Simulation summary

Q: What does DFT (r2SCAN) give for polar orthorhombic (space group No. 29) ZrO2 with Ca on 3.12% of cation sites, compensating V_O on 1.56% and uncompensated V_O on 1.56% of O sites (stress-free, Zr31CaO62 SQS supercell, one configuration) (remark: not checked against measurements)?
A: The arithmetic mean of the Voigt and Reuss bulk moduli is 200 GPa and the shear modulus G (VRH) is 97 GPa.

Q: What does DFT (LDA) give for Pca2₁ HfO2 with 6.25% Pr on cation sites, compensated by vacancies on 1.56% of O sites (stress-free, Hf30Pr2O63 SQS supercell, one configuration) (remark: not checked against measurements)?
A: The arithmetic mean of the Voigt and Reuss bulk moduli is 221 GPa and the shear modulus G (VRH) is 108 GPa.

Task: estimate the r²SCAN+rVV10 result for P21/c ZrO2 co-doped with 6.25% Y on the cation sublattice and 3.12% F on the anion sublattice (stress-free, Zr30Y2O62F2 SQS supercell, one configuration) (remark: not checked against measurements).
Answer: arithmetic mean of the Voigt and Reuss bulk moduli 172 GPa and shear modulus G (VRH) 88 GPa

Q: What does DFT (r2SCAN) give for Pca2₁ ZrO2 with 6.25% Cr on cation sites, compensated by vacancies on 1.56% of O sites (stress-free, Zr30Cr2O63 SQS supercell, one configuration) (remark: not checked against measurements)?
A: The arithmetic mean of the Voigt and Reuss bulk moduli is 193 GPa and the shear modulus G (VRH) is 96 GPa.

Q: What does DFT-PBEsol give for Pca2₁ HfO2 with 3.12% Ni on cation sites, compensated by vacancies on 1.56% of O sites (stress-free, Hf31NiO63 SQS supercell, one configuration) (remark: not checked against measurements)?
A: The arithmetic mean of the Voigt and Reuss bulk moduli is 212 GPa and the shear modulus G (VRH) is 105 GPa.

Task: estimate the DFT-PBEsol result for Y–Ce co-doped polar o-phase ZrO2 (Pca2_1) with Y on 6.25% and Ce on 3.12% of cation sites, compensated by vacancies on 1.56% of O sites (stress-free, Zr29Y2CeO63 SQS supercell, one configuration) (remark: not checked against measurements).
Answer: arithmetic mean of the Voigt and Reuss bulk moduli 202 GPa and shear modulus G (VRH) 92 GPa

Q: What does DFT (LDA) give for Pca2₁ Hf0.5Zr0.5O2 with 6.25% Gd on cation sites, compensated by vacancies on 1.56% of O sites (stress-free, Hf15Zr15Gd2O63 SQS supercell, one configuration) (remark: not checked against measurements)?
A: The arithmetic mean of the Voigt and Reuss bulk moduli is 222 GPa and the shear modulus G (VRH) is 104 GPa.

Task: estimate the r²SCAN+rVV10 result for P42/nmc-phase Hf0.5Zr0.5O2 whose cation sites are 9.38% Mg and whose O sites are 4.69% vacant, the vacancies compensating the dopant (stress-free, Zr15Hf14Mg3O61 SQS supercell, one configuration) (remark: not checked against measurements).
Answer: arithmetic mean of the Voigt and Reuss bulk moduli 202 GPa and shear modulus G (VRH) 75 GPa

Q: What does r²SCAN+rVV10 give for cation–anion codoped Pca2₁ HfO2 (Ta on 12.5% of cation sites, N on 6.25% of anion sites) (stress-free, Hf28Ta4O60N4 SQS supercell, one configuration) (remark: not checked against measurements)?
A: The arithmetic mean of the Voigt and Reuss bulk moduli is 234 GPa and the shear modulus G (VRH) is 122 GPa.

Task: estimate the r²SCAN+rVV10 result for the tetragonal (P42/nmc) phase of ZrO2 with cation-site Gd on 6.25% of cation sites and anion-site F on 3.12% of anion sites (stress-free, Zr30Gd2O62F2 SQS supercell, one configuration) (remark: not checked against measurements).
Answer: arithmetic mean of the Voigt and Reuss bulk moduli 189 GPa and shear modulus G (VRH) 73 GPa

Q: What does DFT-PBEsol give for polar orthorhombic (Pca21) HfO2 with Al on 6.25% of the cation sites, Ti on 3.12% of the cation sites and compensating vacancies on 1.56% of the O sites (stress-free, one quasi-random Hf29Al2TiO63 cell) (remark: not checked against measurements; uncertain, as one strain is very soft)?
A: The arithmetic mean of the Voigt and Reuss bulk moduli is 201 GPa and the shear modulus G (VRH) is 91 GPa.

Q: What does DFT (r2SCAN) give for Pca2₁ HfO2 with 3.12% Ba on cation sites, compensated by vacancies on 1.56% of O sites (stress-free, Hf31BaO63 SQS supercell, one configuration) (remark: not checked against measurements)?
A: The arithmetic mean of the Voigt and Reuss bulk moduli is 204 GPa and the shear modulus G (VRH) is 109 GPa.

Task: estimate the r²SCAN+rVV10 result for monoclinic (P21/c) ZrO2 with La on 12.5% of the cation sites and F on 6.25% of the anion sites (stress-free, one quasi-random Zr28La4O60F4 cell) (remark: not checked against measurements).
Answer: arithmetic mean of the Voigt and Reuss bulk moduli 185 GPa and shear modulus G (VRH) 78 GPa

Q: What does r²SCAN+rVV10 give for m-Hf0.5Zr0.5O2 (space group P21/c) with substitutional Y at 3.12% and Ga at 3.12% of cation sites plus charge-compensating vacancies at 1.56% of O sites (stress-free, Hf15Zr15YGaO63 SQS supercell, one configuration) (remark: not checked against measurements)?
A: The arithmetic mean of the Voigt and Reuss bulk moduli is 174 GPa and the shear modulus G (VRH) is 90 GPa.

Task: estimate the r²SCAN+rVV10 result for monoclinic Hf0.5Zr0.5O2, space group P21/c, doped with scandium (6.25% of cation sites) and containing 1.56% compensating oxygen vacancies (stress-free, Hf15Zr15Sc2O63 SQS supercell, one configuration) (remark: not checked against measurements).
Answer: arithmetic mean of the Voigt and Reuss bulk moduli 191 GPa and shear modulus G (VRH) 96 GPa

Q: What does r²SCAN+rVV10 give for polar orthorhombic Hf0.5Zr0.5O2 with both Si substitution (3.12% of cation sites) and uncompensated O-site vacancies (3.12% of O sites) (stress-free, Zr16Hf15SiO62 SQS supercell, one configuration) (remark: not checked against measurements)?
A: The arithmetic mean of the Voigt and Reuss bulk moduli is 199 GPa and the shear modulus G (VRH) is 106 GPa.

Task: estimate the r²SCAN+rVV10 result for Al–Ti co-doped polar o-phase ZrO2 (Pca2_1) with Al on 12.5% and Ti on 6.25% of cation sites, compensated by vacancies on 3.12% of O sites (stress-free, Zr26Al4Ti2O62 SQS supercell, one configuration) (remark: not checked against measurements; uncertain, as one strain is very soft).
Answer: arithmetic mean of the Voigt and Reuss bulk moduli 167 GPa and shear modulus G (VRH) 77 GPa

Task: estimate the hybrid DFT (HSE06) result for polar orthorhombic (Pca21) Hf0.5Zr0.5O2 with Ta on 6.25% of the cation sites and N on 3.12% of the anion sites (stress-free, one quasi-random Hf15Zr15Ta2O62N2 cell) (remark: not checked against measurements).
Answer: arithmetic mean of the Voigt and Reuss bulk moduli 215 GPa and shear modulus G (VRH) 114 GPa

Task: estimate the r²SCAN+rVV10 result for P42/nmc-phase Hf0.75Zr0.25O2 whose cation sites are 3.12% Ba and whose O sites are 1.56% vacant, the vacancies compensating the dopant (stress-free, Hf23Zr8BaO63 SQS supercell, one configuration) (remark: not checked against measurements; the tetragonal cell is distorted, and is tetragonal only on average).
Answer: arithmetic mean of the Voigt and Reuss bulk moduli 222 GPa and shear modulus G (VRH) 60 GPa

Task: estimate the r²SCAN+rVV10 result for La–Si co-doped polar o-phase Hf0.5Zr0.5O2 (Pca2_1) with La on 12.5% and Si on 6.25% of cation sites, compensated by vacancies on 3.12% of O sites (stress-free, Hf13Zr13La4Si2O62 SQS supercell, one configuration) (remark: not checked against measurements).
Answer: arithmetic mean of the Voigt and Reuss bulk moduli 169 GPa and shear modulus G (VRH) 66 GPa

Task: estimate the r²SCAN+rVV10 result for the tetragonal P42/nmc phase of ZrO2 with Al on 6.25% of the cation sublattice, 1.56% of O sites vacant for charge compensation and a further 1.56% vacant without compensation (stress-free, Zr30Al2O62 SQS supercell, one configuration) (remark: not checked against measurements).
Answer: arithmetic mean of the Voigt and Reuss bulk moduli 185 GPa and shear modulus G (VRH) 65 GPa

Q: What does hybrid DFT (HSE06) give for Pca2₁ Hf0.5Zr0.5O2 with 12.5% Tb on cation sites, compensated by vacancies on 3.12% of O sites (stress-free, Hf14Zr14Tb4O62 SQS supercell, one configuration) (remark: not checked against measurements)?
A: The arithmetic mean of the Voigt and Reuss bulk moduli is 197 GPa and the shear modulus G (VRH) is 89 GPa.

Task: estimate the DFT (r2SCAN) result for the polar o-phase of ZrO2 (space group Pca2_1) doped with Nb at 12.5% of cation sites and charge-balanced by vacancies on 3.12% of cation sites (stress-free, Zr27Nb4O64 SQS supercell, one configuration) (remark: not checked against measurements).
Answer: arithmetic mean of the Voigt and Reuss bulk moduli 160 GPa and shear modulus G (VRH) 93 GPa

Task: estimate the hybrid DFT (HSE06) result for Pca2₁ Hf0.5Zr0.5O2 with 6.25% Mn on cation sites, compensated by vacancies on 3.12% of O sites (stress-free, Hf15Zr15Mn2O62 SQS supercell, one configuration) (remark: not checked against measurements).
Answer: arithmetic mean of the Voigt and Reuss bulk moduli 201 GPa and shear modulus G (VRH) 99 GPa

Task: estimate the DFT (LDA) result for Pca2₁ Hf0.5Zr0.5O2 with 3.12% Ca on cation sites, compensated by vacancies on 1.56% of O sites (stress-free, Zr16Hf15CaO63 SQS supercell, one configuration) (remark: not checked against measurements).
Answer: arithmetic mean of the Voigt and Reuss bulk moduli 227 GPa and shear modulus G (VRH) 107 GPa

Task: estimate the r²SCAN+rVV10 result for monoclinic ZrO2, space group P21/c, doped with samarium (18.8% of cation sites) and containing 4.69% compensating oxygen vacancies (stress-free, Zr26Sm6O61 SQS supercell, one configuration) (remark: not checked against measurements).
Answer: arithmetic mean of the Voigt and Reuss bulk moduli 171 GPa and shear modulus G (VRH) 76 GPa

Q: What does r²SCAN+rVV10 give for monoclinic HfO2, space group P21/c, doped with magnesium (9.38% of cation sites) and containing 4.69% compensating oxygen vacancies (stress-free, Hf29Mg3O61 SQS supercell, one configuration) (remark: not checked against measurements)?
A: The arithmetic mean of the Voigt and Reuss bulk moduli is 201 GPa and the shear modulus G (VRH) is 93 GPa.

Task: estimate the hybrid DFT (HSE06) result for Pca2₁ Hf0.5Zr0.5O2 with 12.5% Sc on cation sites, compensated by vacancies on 3.12% of O sites (stress-free, Hf14Zr14Sc4O62 SQS supercell, one configuration) (remark: not checked against measurements).
Answer: arithmetic mean of the Voigt and Reuss bulk moduli 199 GPa and shear modulus G (VRH) 90 GPa

Q: What does hybrid DFT (HSE06) give for polar orthorhombic (Pca21) ZrO2 with Lu on 3.12% of the cation sites and Nb on 3.12% of the cation sites (stress-free, one quasi-random Zr30LuNbO64 cell) (remark: not checked against measurements)?
A: The arithmetic mean of the Voigt and Reuss bulk moduli is 202 GPa and the shear modulus G (VRH) is 107 GPa.

Task: estimate the hybrid DFT (HSE06) result for Zr-doped Pca21 HfO2, 50% of cation sites, with (100)-layered dopants occupying adjacent cation planes in sequence (unstrained Hf16Zr16O64 supercell) (remark: not checked against measurements).
Answer: arithmetic mean of the Voigt and Reuss bulk moduli 216 GPa and shear modulus G (VRH) 115 GPa

Q: What does DFT (LDA) give for polar orthorhombic (Pca21) ZrO2 with Ga on 6.25% of the cation sites, Sc on 6.25% of the cation sites and compensating vacancies on 3.12% of the O sites (stress-free, one quasi-random Zr28Ga2Sc2O62 cell) (remark: not checked against measurements; the polar phase is strongly distorted; uncertain, as one strain is very soft)?
A: The arithmetic mean of the Voigt and Reuss bulk moduli is 177 GPa and the shear modulus G (VRH) is 69 GPa.

Q: What does DFT (LDA) give for Lu/Ta co-substituted Pca2₁ HfO2 (Lu on 12.5% of cation sites, Ta on 12.5% of cation sites) (stress-free, Hf24Lu4Ta4O64 SQS supercell, one configuration) (remark: not checked against measurements)?
A: The arithmetic mean of the Voigt and Reuss bulk moduli is 229 GPa and the shear modulus G (VRH) is 115 GPa.